Calculated properties

## Ge3N4 (#8)
r²SCAN results
net spin moment: 0.00 μB per atom

## AsGa2Ni3 (#31), (001) facet, non-spin-polarized
r²SCAN results
surface energy σ: 1.47 J m-2

## Fe8Nb7Sb8 (#216)
r²SCAN results
net spin moment: 0.00 μB per atom

## AsMn3 (#223)
r²SCAN results
formation energy from the elements: -0.10 eV/atom

## MgFeCu2 (Cm)
r²SCAN results
D_calc: 6.28 g cm⁻³
energy above the lowest-energy combination of other phases: 54 meV atom⁻¹
E_coh: 3.58 eV/atom
D(E_F): 0.45 per eV per atom

## LiSi2B (P42/nmc)
r²SCAN results
net spin moment: 0.00 μB per atom

## NbSi (#63)
the learned potential PET-MAD, at its own relaxed structure and not DFT's results
equilibrium volume predicted by a machine-learned interatomic potential: 15.23 Å^3/atom
ML-potential energy of formation for structures optimised with the same potential: -0.664 eV/atom
formation energy with respect to competing phases, with relaxations and energies from the same ML interatomic potential: -8 meV atom⁻¹

## Na2Si (#227)
HSE06 results
calculated electronic band gap: 0.00 eV